orthorhombic SnMo₂V₃ (Cmmm, #65); AM05 (remark: doubtful: it includes the strain energy of another functional's geometry); energy of mixing from Mo5Sn and V5Sn in the Cmmm structure -103.8 meV/atom